Computed values

Crystal, Symmetry, Functional, V/N [Å³ per atom]
Si3GeC6, Cm, GFN1-xTB (tight binding), 10.4
Ta₂CoAl₃, R3̄m, GGA-PBEsol, 14.4
Sc₃NiPtCu₃, P6̄2c, PET-OMat-S (machine-learned potential), 16.6
Ta₅Ru₆Cu, Immm, r2SCAN meta-GGA, 15.2